Calculated properties

According to a mean-field microkinetic model on optB88-vdW//rev-vdW-DF2 (worse than guessing on published processes), thermal ALD of W on W(110) from WH2Cp2, then O2, then NH3 (doses: 10 Pa for 2 s then 100 Pa for 10 s then 100 Pa for 10 s, with 5 s purges) (remark: this model missed its lab check; the precursor already loosens a ligand as it lands; the model has no sink for the precursor's carbon, so any that stays limits growth; saturation is unsure, as dense layers rebuild the surface) has a lower bound of the atomic layer deposition temperature window, scanned over 50–400 °C of 325 °C.

At the level of a mean-field microkinetic model on optB88-vdW//rev-vdW-DF2 (worse than guessing on published processes), thermal atomic layer deposition of MoSi2 from MoF5 followed by SiH2I2 on the Mo/Si-terminated (110) surface of tetragonal MoSi2 (doses: 10 Pa for 2 s then 100 Pa for 10 s, with 5 s purges) (remark: this model missed its lab check; growth from the precursor alone may be false; some by-products' volatility is assumed; a dose's limit may be the assumed depth at some temperatures) shows a lower bound of the atomic layer deposition temperature window, scanned over 50–400 °C of 100 °C and an upper temperature limit of the ALD window (scanned from 50 to 400 °C) of 400 °C.

At the level of a mean-field microkinetic model on optB88-vdW//rev-vdW-DF2 (worse than guessing on published processes), rhodium thermal ALD on Rh(111), metal precursor Rh(CH2CHCH2)(CO)2, co-reactant 1,3-C6H8 (1,3-cyclohexadiene) (doses: 10 Pa for 2 s then 100 Pa for 10 s, with 5 s purges, chd: 1,3-cyclohexadiene) (remark: this model missed its lab check; the model has no sink for the precursor's carbon, so any that stays limits growth) shows a lower bound of the atomic layer deposition temperature window, scanned over 50–400 °C of 75 °C.

According to a mean-field microkinetic model on RPBE//rev-vdW-DF2 (worse than guessing on published processes), thermal ALD of Co on Co(0001) from Co(CH2CHCH2)(CO)3, then HCHO (doses: 10 Pa for 2 s then 100 Pa for 10 s, with 5 s purges) (remark: this model missed its lab check; the model has no sink for the precursor's carbon, so any that stays limits growth; saturation is unsure, as dense layers rebuild the surface) has a lower bound of the atomic layer deposition temperature window, scanned over 50–400 °C of 350 °C.